Computed values

| formula | symmetry | case | method | lowest ω$_{opt}$(Γ) (< 0 if imaginary) [cm^-1] |
|---|---|---|---|---|
| monoclinic Nb$_2$CP$_2$ | C2/m | - | HSE06+D3(BJ) | 140.3 |
| tetragonal Mg$_3$BN$_3$ (magnesium boronitride) | P4/mmm | +3% (001) biaxial strain, out-of-plane dimension fixed | PET-OMat-S (machine-learned potential) | 153.2 |